{"formula": "wurtzite GaN", "sg": "P63mc", "case": "Al on Ga's site next to Mn on Ga's site, charge 0, spin 2, about Cs symmetry, nucleus: Ga with 4 N at 1.92 to 1.95 Å, 3.22 Å from the atom with the most spin, mean of 2 alike", "xc": "r2SCAN on HSE06 geometries", "⁶⁹Ga nuclear quadrupole coupling eQV_zz/h [MHz]": 3.00, "N↑ − N↓ in the atom's Voronoi cell [electrons]": 0.013}
{"formula": "β-Ga₂O₃", "sg": "C2/m", "case": "F–Li complex (F_O–Li_Ga), charge 0, spin 1/2, on the Ga site with 4 O at a mean 1.84 Å and the O site with 3 Ga at a mean 1.91 Å, about C1 symmetry, nucleus: Ga with 4 O at 1.82 to 1.89 Å, 1.89 Å from the atom with the most spin", "xc": "r2SCAN on HSE06 geometries", "remark": "the sign means little, as η is near 1", "⁶⁹Ga nuclear quadrupole coupling eQV_zz/h [MHz]": -22.1}